Calculated properties

Q: What does r2SCAN give for interstitial H in non-crystalline In-Ga oxide of metal ratio In:Ga = 2:1 (charge -1, hydroxyl O bonded to Ga at 1.94 Å and In at 2.33 and 2.62 Å, next O at 1.49 Å from H) (remark: a learned potential made the glass; this method's wavenumbers just missed their lab check)?
A: The harmonic O-H stretch wavenumber is 2724 cm-1, the O-H bond length is 1.012 Å and the Bader charge of H is 0.62 e.

Q: What does PBEsol on r2SCAN+rVV10 geometries give for rutile TiO₂ codoped with 1 Ca_Ti and 2 F_O per 16 f.u. (stress-free P1 cell, most stable atomic arrangement found, axes from the ideal rutile unit cell (a ≤ b)) (remark: not checked against measurements; the rutile cell can't hold a distortion that may lower it)?
A: The mean Born effective charge of O along a is -2.93 e, the mean Born effective charge of O along b is -2.90 e, the mean Born effective charge of O along c is -3.50 e, the mean Born effective charge of F along a is -1.63 e, the mean Born effective charge of F along b is -1.59 e and the mean Born effective charge of F along c is -1.93 e.

Q: What does DD-r2SCAN give for a substitutional selenium impurity in diamond (C) (lowest formation energy configuration for each q)?
A: The lowest principal value of the elastic dipole (positive if it expands the crystal) (charge 0) is 15.0 eV, the middle principal value of the elastic dipole (positive if it expands the crystal) (charge 0) is 49.8 eV and the highest principal value of the elastic dipole (positive if it expands the crystal) (charge 0) is 49.8 eV.

Task: estimate the ωB97X-D3(BJ) result for the transition state of the gas-phase protolysis Ir(C2H4)2Cp + N2H4 → Ir(NH2NH)(C2H4)2 + CpH (singlet path).
Answer: H-C distance (forming bond) 1.22 Å and H-C Mayer bond order (forming bond) 0.69

Q: What does rev-vdW-DF2//r2SCAN+rVV10 give for tetrakis(dimethylamido)hafnium adsorbed on a full inhibitor layer of hexanethiol (bound by HexSH → C6H13S* + ½ H2; 6.1 per nm²), less one molecule per cell, on clean tungsten (110) surface (cell footprint 1.48 nm²) (remark: not checked against measurements; the reference layer relaxed to a lower form)?
A: The molecular adsorption energy (negative if bound) is -0.68 eV.

Task: estimate the scalar-relativistic LDA result for an isolated pair of neutral Cr and Co atoms (lowest electronic state found, relative to the separate atoms) (remark: not checked against measurements).
Answer: interaction energy (0.2 Å apart) 11762.8 eV, interaction energy (0.25 Å apart) 7124.7 eV, interaction energy (0.3 Å apart) 4566.4 eV, interaction energy (0.35 Å apart) 3089.6 eV, interaction energy (0.4 Å apart) 2188.0 eV and interaction energy (0.45 Å apart) 1561.4 eV

Q: What does r2SCAN ΔSCF on r2SCAN+rVV10 geometries give for a C atom (in C4H12N2Sn; bonded to 3 H and N; one of 4 alike) of reacted Sn(NMe2)4 (split into C4H12Cl2N2Sn (with Cl2 from the slab, with no bond to the surface) and 2 × C2H6N (on Si)) on Cl-terminated Si(100)-(2×1) (one Cl per dimer atom) (areal coverage of 0.85 per square nanometer) (remark: not checked against measurements; other products may be lower)?
A: The core-level C 1s binding-energy shift (relative to C bonded to 3 H and N in gaseous Sn(NMe2)4) is -0.04 eV, the initial-state part of the C 1s shift (relative to C bonded to 3 H and N in gaseous Sn(NMe2)4) is 1.01 eV and the final-state (screening) part of the C 1s shift (relative to C bonded to 3 H and N in gaseous Sn(NMe2)4) is -1.05 eV.

Q: What does r2SCAN ΔSCF give for a phosphorus substitutional on selenium neighboring a chlorine substitutional on selenium in 2H-WSe₂ (2H polytype, at the measured lattice, charge 0, atom: W with 1 P at 2.43 Å, 1 Cl at 2.47 Å and 4 Se at 2.51 to 2.54 Å, 2.4 Å from the defect) (remark: such values missed their lab check, which had only other elements)?
A: The core-level W 4f binding-energy shift (relative to the perfect crystal) is 0.07 eV, the initial-state part of the W 4f shift (relative to the perfect crystal) is 0.06 eV and the final-state (screening) part of the W 4f shift (relative to the perfect crystal) is 0.01 eV.

Q: What does r2SCAN give for ZnO (P63mc) with H on 2.78% of the O sites (1.2×10²¹ cm⁻³) (periodic array of neutral dopants, at the undoped r2SCAN lattice, site symmetry 3m, no spin-orbit coupling) (remark: the same calculation in HSE06 missed its lab check; another form is close in energy, and other methods may prefer it)?
A: The Fermi level above the valence band edge is 2.429 eV, the rise of the absorption edge is 1.334 eV, the optical effective mass of the electrons is 0.542 m_e and the unscreened plasma energy is 1.73 eV.

Q: What does transition-state theory with Eckart tunneling on r2SCAN-D4//ωB97X-D3(BJ) give for the gas-phase formation of PtClI(CO)₂ and SiH₂ClI from PtCl₂(CO)₂ and SiH₂I₂ via ligand exchange (remark: not checked against measurements)?
A: The log10 of the rate constant in cm³ molecule⁻¹ s⁻¹ (100 °C, high-pressure limit) is -25.7, the log10 of the rate constant in cm³ molecule⁻¹ s⁻¹ (200 °C, high-pressure limit) is -23.6, the log10 of the rate constant in cm³ molecule⁻¹ s⁻¹ (300 °C, high-pressure limit) is -22.1 and the log10 of the rate constant in cm³ molecule⁻¹ s⁻¹ (400 °C, high-pressure limit) is -21.1.

Q: What does HSE06 give for a carbon substitutional on aluminum in alpha-Al₂O₃ (No. 167) (charge 0, spin 1/2, about C3 symmetry, nucleus: O with 3 Al at 1.76 to 1.86 Å, 2.63 Å from the atom with the most spin, mean of 3 alike)?
A: The net p spin on the atom (in its PAW sphere) is 0.008 electrons.

Q: What does r2SCAN+rVV10 give for the reaction InCp → C5H4In* + H* (by C-H scission; InCp = (cyclopentadienyl)indium) on bare Mo(110) (1.12 nm² cell)?
A: The C-H distance at the transition state (a bond that the reaction breaks) is 1.50 Å and the lower bound on the transition state's imaginary frequency is 920 cm-1.